Calculated properties

formula, space group, case, functional, result
C4MgO12Zn3, "R-3, rhombohedral", absolute temperature 600 K, r2SCAN meta-GGA, κph ∥ a 2.8 W m-1 K-1; κL along b 2.8 W m-1 K-1; c-axis phonon thermal conductivity kph 2.7 W m-1 K-1
BaGa4O7, Pmn21, electrons, HSE06 + SOC, peak τ-scaled power factor σS²/τ at 300 K 2.5 ×10¹⁰ W/(m K² s); peak τ-scaled power factor σS²/τ at 600 K 6.9 ×10¹⁰ W/(m K² s); peak τ-scaled power factor σS²/τ at 900 K 13 ×10¹⁰ W/(m K² s)
lithium ruthenium hydride (Li4RuH6), "R-3c, rhombohedral", -, r2SCAN meta-GGA, centre of the most intense infrared absorption band 1462 1/cm; maximum IR mode intensity 3055 km/mol; sum of IR intensities 10615 km/mol; max. polar LO freq. 1617 1/cm
AlCOSc, "R-3m, rhombohedral", -, r2SCAN meta-GGA, centre of the most intense infrared absorption band 608 1/cm; maximum IR mode intensity 3102 km/mol; sum of IR intensities 6506 km/mol; max. polar LO freq. 785 1/cm